Calculated properties

crystal & symmetry & case & functional & remark & result \\
\hline
polar o-HfO$_{2}$ with 6.25% of the cations replaced by Al and 1.56% of the O sites left vacant as compensation & - & (111) film, +1% biaxial strain, one Hf$_{30}$Al$_{2}$O$_{63}$ SQS, lowest-barrier unconstrained switching path found, 32 f.u. & HSE06 on r²SCAN+rVV10 geometries & not checked against measurements & switching barrier 42.5 meV per formula unit \\
rutile-phase TiO$_{2}$ containing 1 In and 1 Sb in place of Ti atoms per 8 formula units & - & most stable configuration found, cell and ions fully relaxed, Cm symmetry & r²SCAN+rVV10 & not checked against measurements & effective coordination number of Sb 6; largest displacement of Sb from its ideal site 0.05 Å; mean bond length of In 2.116 Å; shortest bond of In 2.080 Å; effective coordination number of In 6; largest displacement of In from its ideal site 0.03 Å \\
amorphous In-Zn oxide (In:Zn = 1:3) & - & O atom (bonded to 4 Zn; 3.99 Å from the defect) at interstitial H (charge +1; as a hydroxyl; nearest metals Zn at 2.3 Å, Zn at 2.3 Å, Zn at 2.5 Å, Zn at 2.5 Å and In at 2.6 Å) & r2SCAN meta-GGA & not checked against measurements; a learned potential made the glass; without the cell's charged background, about 0.2 eV higher per unit of positive charge; with the core hole its sign may differ & initial-state O 1s binding-energy shift (relative to its element's mean in the defect-free film) -0.28 eV; initial-state O 1s binding-energy shift (relative to the same atom without the defect) -0.01 eV \\
C2H6 adsorbed on Si-terminated Mo5Si3(110) & - & - & detailed balance with unit sticking on optB88-vdW//rev-vdW-DF2 & the same calculation in rev-vdW-DF2 missed its lab check on binding energies & log10 of the desorption rate constant in s⁻¹ (200 °C) 10.8; log10 of the desorption rate constant in s⁻¹ (300 °C) 11.2; log10 of the desorption rate constant in s⁻¹ (400 °C) 11.5 \\
a-InGaZnO$_{4}$ (cooling rate 270 K/ps) & - & O atom (bonded to 2 In and 1 Ga; 2.82 Å from the defect) at an O vacancy holding one H (charge -1; as H on metal; the missing O was bonded to 2 In, 1 Ga and 1 Zn; nearest metals Ga at 1.8 Å, Zn at 1.9 Å, In at 2.3 Å, In at 3.5 Å and In at 3.6 Å) & r2SCAN meta-GGA & not checked against measurements; a learned potential made the glass; metals trap two of the electrons, and in HSE06 such forms are almost never as stable as charge +1; includes a lasting rearrangement of the glass; without the cell's charged background, about 0.2 eV higher per unit of positive charge; with the core hole its sign may differ & initial-state O 1s binding-energy shift (relative to its element's mean in the defect-free film) 0.41 eV; initial-state O 1s binding-energy shift (relative to the same atom without the defect) 0.36 eV \\
beta-Si3N4 & P63/m & Hg on Si's site, net spin 1 μB at charge -1 and 0 μB at charge -2 & HSE06 hybrid DFT & such energies were too low in their lab check & vertical emission energy if radiative (electron capture at charge -1) 3.66 eV; vertical photoionization energy (electron release from charge -2) 4.76 eV; vertical emission energy if radiative (hole capture at charge -2) 1.01 eV; vertical photoionization energy (hole release from charge -1) 2.11 eV \\
ZnEt2 adsorbed on bare AlN(10-10) & - & coverage 0.59 per nm², intact & RPBE-D3//r²SCAN+rVV10 & not checked against measurements; at best metastable, as a reacted form is lower in r2SCAN+rVV10 & adsorption energy (negative if bound) -1.96 eV \\
cod adsorbed on Al/Ir-terminated IrAl(110) & - & cod: 1,5-cyclooctadiene & rev-vdW-DF2 & this method missed its lab check on binding energies & harmonic free energy of adsorption at 10 Pa (200 °C) -0.38 eV; harmonic free energy of adsorption at 10 Pa (300 °C) -0.08 eV; harmonic free energy of adsorption at 10 Pa (400 °C) 0.22 eV \\
Σ13 (510)[001] symmetric tilt grain boundary in C11b MoSi2 & - & - & PBEsol + Landauer transport & the same calculation in r2SCAN missed its lab check on pure metals' clean boundaries; sensitive to the cell, as the crystal has few channels & specific resistance 8.67 fΩ m²; mean electron reflection probability 50.7 %; Landauer conductance per area 0.05846 ×10¹⁵ S/m² \\
the reaction Rh(CH2CHCH2)3(g) + 18 H2O(g) → Rh(s) + 9 CO2(g) + 51/2 H2(g) & - & - & rev-vdW-DF2 & this method missed its lab check, putting depositions too far uphill & electronic reaction energy 7.41 eV; reaction free energy with each gas at 1 bar (200 °C) -4.92 eV; reaction free energy with each gas at 1 bar (300 °C) -6.55 eV; reaction free energy with each gas at 1 bar (400 °C) -8.26 eV \\
CuCl2(001) & - & ligand transfer Cl* + Zn(C2H5)2 → C2H5* + ZnCl(C2H5), which hands C2H5 to a top Cu atom (originally bonded to 4 Cl), 1.67 nm² cell & rev-vdW-DF2//r²SCAN+rVV10 & not checked against measurements; a lower magnetic state may exist; its electronic state is in doubt; the product has a lower form & reaction energy (from the separated reactants to the separated products) -0.14 eV; desorption energy of the gaseous product 1.00 eV \\
one Cd atom on free-standing monolayer h-BN with a four-atom hole (one B and its three neighbours) & - & where it lands & r²SCAN+rVV10 & - & Bader charge of Cd 0.04 e; Hirshfeld moment of Cd 0.00 μB; net spin moment 0 μB; shortest Cd-B distance 3.47 Å \\
otherwise chlorine-terminated Si(001)-2×1 surface & - & reaction Br* + H* → HBr(g) (recombinative desorption) at the two atoms of one dimer (Ge-Br and Ge-H), 2.36 nm² surface cell & r²SCAN+rVV10 & its k-points omit Γ, so the gap may be too wide & highest occupied level of the slab (before the step, relative to vacuum) -6.35 eV; lowest unoccupied level of the slab (before the step, relative to vacuum) -4.50 eV; highest occupied level of the slab (after the step, with any gaseous product gone, relative to vacuum) -6.20 eV \\
amorphous Ga-Zn mixed oxide with a molar Ga-to-Zn ratio of 1:5 & - & Zn atom (bonded to 4 O; 3.91 Å from the defect) at interstitial H (charge -1; as H on metal; nearest metals Ga at 1.6 Å, Zn at 2.0 Å, Zn at 2.8 Å, Zn at 2.9 Å and Zn at 3.1 Å) & r2SCAN meta-GGA & not checked against measurements; a learned potential made the glass; usually not the lowest form at this charge; includes a lasting rearrangement of the glass; without the cell's charged background, about 0.2 eV higher per unit of positive charge; with the core hole its sign may differ & initial-state Zn 1s binding-energy shift (relative to its element's mean in the defect-free film) -0.46 eV; initial-state Zn 1s binding-energy shift (relative to the same atom without the defect) -0.12 eV \\
fluorinated α-Al$_{2}$O$_{3}$(0001) (15.3 bridging F/nm²) with adsorbed WCl$_{6}$ & - & molecular adsorbate, areal density 0.73 nm⁻² & HSE06-D3//r²SCAN+rVV10 & not checked against measurements & adsorption energy (negative if bound) -0.56 eV \\
ruthenium aluminide & Pm$\bar{3}$m & interstitial N, most stable position, N coordination: 2 Al + 4 Ru & r2SCAN meta-GGA & - & Bader charge of N -1.69 e; Bader volume of N 9.3 Å³ \\
Sc substituting for Al at the coincidence interface of Al3Sc(111) with two sheets of graphene & - & 0.87 nm² per antisite atom, surface-cell ratio 3:16, rotation angle 30°, 1.8% and 1.8% strain applied to graphene & r²SCAN+rVV10 & not checked against measurements; an idealized interface, with no sites tried inside the graphene & free-surface segregation energy from a substitutional site in bulk Al3Sc (negative if bound) (antisite atom on the graphene fracture surface) 2.82 eV \\
the aqueous equilibrium [Hf(C2H3O2)(OH)3(H2O)3] ⇌ [Hf(C2H3O2)(OH)4(H2O)]⁻ + H2O + H⁺ & - & ligand, in any protonation state: acetate & ωB97M-V/SMD//B3LYP-D4 with 12 explicit outer waters & this method missed its lab check; the method's mean absolute error on like measurements is 1.6 log units & pKa at 25 °C 6.6; standard Gibbs energy of reaction at 25 °C 37.8 kJ/mol \\
Cu at the Σ11(332)[1$\bar{1}$0] STGB in bcc Mo & - & 1.07 solute atoms/nm² & DFT (PBEsol) & the same calculation in r2SCAN missed its lab check & segregation energy from its most stable site in bulk Mo (negative if bound) (most stable site) -0.96 eV \\
indium nitride & - & substitutional Mg on the In site & DD-RSH-CAM & this charge state isn't settled & distance from the Mg atom to its nearest neighbour, N (charge 0) 2.10 Å; displacement of the Mg atom from the lattice site (charge 0) 0.01 Å; distance from the Mg atom to its nearest neighbour, N (charge -1) 2.10 Å; displacement of the Mg atom from the lattice site (charge -1) 0.01 Å \\
gas-phase reaction LaCl3(PH3) → LaCl3 + PH3 & - & - & a collision-limit estimate on PBE0-D3(BJ) & not checked against measurements & log10 of an upper bound on the high-pressure rate constant in s⁻¹ (200 °C) 9.7; log10 of an upper bound on the high-pressure rate constant in s⁻¹ (300 °C) 11.0; log10 of an upper bound on the high-pressure rate constant in s⁻¹ (400 °C) 11.9 \\
Ga$_{2}$O$_{3}$ in the amorphous phase & - & Ga atom (neighbours O at 1.89, 1.93, 1.94 and 1.99 Å; H at 1.62 Å; nearest metal Ga at 2.78 Å; 1.62 Å from the defect) at an O vacancy holding one H (charge 0; as H on metal; the missing O was bonded to 3 Ga; nearest metals Ga at 1.8 Å, Ga at 2.0 Å, Ga at 2.2 Å, Ga at 3.2 Å and Ga at 3.3 Å) & LAK on r²SCAN geometries & a learned potential made the glass; this form is never the stable one in HSE06 & net s spin on the atom (in its PAW sphere) 0.023 electrons; net p spin on the atom (in its PAW sphere) 0.024 electrons; net d spin on the atom (in its PAW sphere) 0.003 electrons \\
zinc-blende InP & F-43m & B on In's site, charge 0, Td symmetry, local vibrational mode: the 2nd highest of 2, 3-fold degenerate, in a phonon gap & RPBE at r²SCAN's lattice & its lab check passed, but had no case like this & harmonic wavenumber (64-site cell, one k-point) 224 cm-1 \\
gaseous MoCpH(CO)2 & - & name: dicarbonyl(cyclopentadienyl)hydridomolybdenum & binary-encounter-Bethe (BEB) theory on Hartree-Fock orbitals with an ωB97M-V threshold & not checked against measurements; Hartree-Fock's electronic state may differ from DFT's; a ground state's spin is unsure & total electron-impact ionization cross section at 50 eV 20.0 Å²; total electron-impact ionization cross section at 70 eV 21.4 Å²; total electron-impact ionization cross section at 100 eV 21.1 Å²; total electron-impact ionization cross section at 200 eV 17.1 Å²; total electron-impact ionization cross section at 500 eV 10.3 Å²; total electron-impact ionization cross section at 1000 eV 6.27 Å² \\